Computed values

1. GaInZnO4 (R3m), Er incorporated on the Ga sublattice (ErGa), ordered approximant, 1×10²⁶ neutral defects/m³: PBEsol (partly with r2SCAN force constants) + T-matrix and Boltzmann transport (remark: the same calculation in r2SCAN missed its lab check; the real, disordered material conducts heat much less well) lattice thermal conductivity perpendicular to the c axis at 300 K 20.5 W/(m·K), κL ∥ c at 300 K 16.2 W/(m·K)